Simulation summary

When GeS3Sb4SnTe5 [Pm, #6] is calculated with r2SCAN+rVV10, the calculated band gap is 0.00 eV.